At the SevenNet-0 (machine-learned potential) level, LaLuAl₂O₆ (P4/mmm) shows a heat of formation of -3.25 eV/atom.
According to WC, CaTiSeO₆ (P312) (remark: doubtful: it includes the strain energy of another functional's geometry) has a heat of formation of -2.09 eV/atom.
At the LAK level, KBaAgHfS₄ (P4̄2c) (remark: doubtful: it includes the strain energy of another functional's geometry) shows a heat of formation of -1.59 eV/atom.
At the PET-OMat-S (machine-learned potential) level, La2CoAg (R-3m) shows a heat of formation of -0.12 eV/atom.
At the r2SCAN meta-GGA level, LaFePdSb₂ (P4/nmm) shows a heat of formation of -0.59 eV/atom.
At the revTPSS level, Cd₅SSeTe₃ (R3m) (remark: doubtful: it includes the strain energy of another functional's geometry) shows a heat of formation of -0.41 eV/atom.
At the DFT (PBEsol) level, LiIrNiGa (F-43m) shows a heat of formation of -0.32 eV/atom.
At the SevenNet-l3i5 (machine-learned potential) level, Mg₂SnO₄ (I4̄2d) shows a heat of formation of -2.13 eV/atom.
According to r2SCAN meta-GGA, ScPt5Sb (P4/mmm) has a heat of formation of -0.82 eV/atom.
According to DFT (PBEsol), TiRh₆Al₅ (Cmmm) has a heat of formation of -1.04 eV/atom.
At the MACE-MPA-0 (machine-learned potential) level, RuPdGe₂Si₂ (R3̄m) shows a heat of formation of -0.17 eV/atom.
At the DFT (PBEsol) level, Sc₃Fe₂Ru₆Ni (R3̄m) shows a heat of formation of -0.16 eV/atom.